First-principles data

formula; symmetry; theory; K0 [GPa]
NiAuBi; F-43m; r²SCAN; 107
orthorhombic RuMn₃V₄; Pmmm; r²SCAN; 112
monoclinic HgCs₂I₄; P2₁/m; r2SCAN+rVV10; 11
orthorhombic ZrBa₂SeS₃; Immm; r2SCAN+rVV10; 59
orthorhombic Zn₃Tb; Pnma; r²SCAN; 81
monoclinic PdSc₂Ge; P2₁/m; r²SCAN; 102
tetragonal AlPd₄La₂Ge₃; P-4m2; r²SCAN; 116
hexagonal YRbTe₂; P6₃/mmc; r2SCAN+rVV10; 32